formula & space group & system & method & remark & result \\
\hline
cleavage of the GaHF–H bond in gas-phase GaH2F & - & - & CCSD(T)//ωB97X-D3(BJ) & not checked against measurements & bond dissociation energy (BDE) at 0 K 3.38 eV \\
reaction SiClI2* → SiClI* + I* on Si-terminated ZrSi2(021) (axes c < a < b) & - & - & rev-vdW-DF2 & this method missed its lab check & activation energy (E_a) relative to the adsorbed reactant state 0.26 eV \\
amorphous InGaZnO4 (cooled at 3 K/ps) & - & O atom (bonded to 2 Ga and 2 Zn; 3.20 Å from the defect) at interstitial H (charge -1; as H on metal; nearest metals Zn at 1.7 Å, In at 2.0 Å, Ga at 2.4 Å, Zn at 3.0 Å and Ga at 3.1 Å) & r2SCAN & not checked against measurements; a learned potential made the glass; usually not the lowest form at this charge; without the cell's charged background, about 0.2 eV higher per unit of positive charge; with the core hole its sign may differ & O 1s XPS binding energy shift (initial-state approximation) referenced to the mean of all O sites in the defect-free film 0.15 eV; O 1s binding energy shift in the initial-state approximation, relative to the same atom without the defect 0.00 eV \\
In2O3 (Ia-3) with Ta on 6.25% of the In sites (1.9×10²¹ cm⁻³) & - & periodic array of neutral dopants, site beside 6 O, at the undoped r2SCAN lattice, site symmetry 2, no spin-orbit coupling & HSE06 on r2SCAN geometries & this method missed its lab check; another form is close in energy, and other methods may prefer it & computed change in E_g on adding as many electrons to the undoped host in jellium -0.370 eV; blue shift of the absorption edge of the undoped host at the same electron concentration in jellium 2.156 eV; optical effective mass of the undoped host with the same number of electrons added in a jellium background 0.656 m₀; unscreened Drude plasma energy with the dopants replaced by jellium at the same free-electron density 2.83 eV \\
pair of neutral Ti and Kr atoms in vacuum & - & lowest electronic state found, relative to the separate atoms & scalar-relativistic MP2 & not checked against measurements & E_int at R = 0.4 Å 2670.4 eV; E_int at R = 0.45 Å 1875.5 eV; E_int at R = 0.5 Å 1360.6 eV; E_int at R = 0.6 Å 781.8 eV; E_int at R = 0.7 Å 485.4 eV; E_int at R = 0.8 Å 309.6 eV \\
monoclinic hafnium dioxide & - & zirconium-nitrogen pair (Zr_Hf–N_i), charge +3, C1 symmetry & RPBE at r2SCAN's lattice & the structure may be metastable in r2SCAN & mean bond length d_N–O from the defect N to its 3 nearest O atoms (96-atom host supercell, 1×1×1 k-mesh) 1.434 Å \\
clean Co(0001) surface & - & reaction C4H9S* → C4H8 + SH* at a full inhibitor layer of butanethiol (bound by BuSH → C4H9S* + ½ H2; 6.1 per nm²), 1.47 nm² cell & r2SCAN+rVV10 & - & H–S separation at the saddle point for the bond that forms 1.64 Å; S–C separation at the saddle point for the bond that breaks 3.56 Å; C–H separation at the saddle point for the bond that breaks 1.31 Å; lower bound on the saddle-point imaginary frequency 1611 cm⁻¹ \\
an isolated pair of neutral Sb and Te atoms & - & lowest electronic state found, the interaction energy over the bare nuclei's repulsion & scalar-relativistic r2SCAN & not checked against measurements & screening function φ(2.4 Å) -0.000160 \\
Co substituting for Al at the Σ3 (112)[1-10] symmetric tilt grain boundary in CsCl-type NiAl & - & substituting on the most open Al site, one solute atom per 0.80 nm² & r2SCAN & not checked against measurements; may not be fully relaxed & segregation energy relative to a substitutional site in bulk NiAl (negative = favorable segregation) 0.15 eV \\
NH2* on NH-precovered Ru(0001), 9.8 NH nm⁻² & - & 1.02 nm² cell & optB88-vdW//rev-vdW-DF2 & the same calculation in rev-vdW-DF2 missed its lab check on clean surfaces; the layer rearranges into a higher form than its reference, and a lower one may exist & E_form using NH3 gas and H2 gas as references 0.05 eV; change in adsorption energy relative to the clean surface (positive = weaker binding) 0.78 eV \\
aluminum arsenide (AlAs) & - & oxygen-on-arsenic substitution (O_As), charge +1, O relaxed off the site, no free-carrier scattering, 1e20 defects/cm³ & HSE06 (partly with r2SCAN force constants) + T-matrix and Boltzmann transport & the same calculation in r2SCAN missed its lab check on dopants that give free carriers; the defect's scattering is probably a little low & lattice thermal conductivity at 300 K with defect scattering from force-constant changes only 32.3 W/(m·K) \\
amorphous indium gallium zinc oxide with an atomic ratio of In:Ga:Zn = 4:2:3 & - & In atom (bonded to 5 O and 1 H; to 6 O without the defect; 1.94 Å from the defect) at an O vacancy holding one H (charge -1; as H on metal; the missing O was bonded to 2 In and 1 Ga; nearest metals Ga at 1.7 Å, In at 2.1 Å, Zn at 2.7 Å, In at 3.4 Å and Zn at 3.5 Å) & HSE06 on r2SCAN geometries & such values missed their lab check, which had only other elements; a learned potential made the glass; it may ionize in a larger cell; metals trap two of the electrons, and in HSE06 such forms are almost never as stable as charge +1; includes a lasting rearrangement of the glass & ¹¹⁵In nuclear quadrupole coupling constant (C_Q) 184 MHz \\
anatase TiO2 & I41/amd & C on O's site, in the growth that favours it most, with chemical potentials relative to the elements of 0 eV for C and -3.96 eV for O & r2SCAN with HSE06 band edges & not checked against measurements & formation energy at the VBM for charge state -2 9.21 eV \\
the reaction Ta(NH2)I3* → Ta(HI)(NH)I2* on N-terminated ε-TaN(10-11) & - & - & harmonic transition-state theory on optB88-vdW//rev-vdW-DF2 & the same calculation in rev-vdW-DF2 missed its lab check on barriers; the barrier may be far too high, as the path may not begin at the reactant's lowest pose; only an estimate, as no saddle converged & log₁₀ of the forward rate constant k_f (s⁻¹) at 200 °C -3.4; log₁₀ of the forward rate constant k_f (s⁻¹) at 300 °C -0.4; log₁₀ of the forward rate constant k_f (s⁻¹) at 400 °C 1.7; log10 of the reverse rate constant in s⁻¹ at 300 °C 11.4 \\
gaseous ZrCpCl & - & name: chloro(cyclopentadienyl)zirconium & ωB97M-V//ωB97X-D3(BJ) & not checked against measurements & vertical ionization potential 6.23 eV; adiabatic ionization energy (AIE) 6.21 eV; vertical electron affinity 0.58 eV \\
F in an interstitial site of the Σ3 (112)[1-10] symmetrical tilt boundary in CsCl-structured RuAl & - & one solute atom per 0.87 nm² & r2SCAN & not checked against measurements; the host has moments that may be an artifact & Δ(2γ_int) per solute atom in the Rice-Wang model, solute at its most stable site on either fracture surface (negative = embrittling) -3.82 eV; areal change in separation energy caused by the solute, for the most favorable site on either fracture surface -0.70 J m⁻²; free-surface segregation energy ΔE_seg^FS in RuAl, relative to the solute on an interstitial bulk site, for the most stable site on either fracture surface (negative = segregation favored) -5.22 eV \\